DFT-r2SCAN gives W substituting for V in KVCl6 [F-43m] (1 in 4) a lattice constant a of 9.734 Å, a mean distance from the doped site to its 6 nearest neighbours of 2.301 Å and a change in volume per atom of 1.197 %.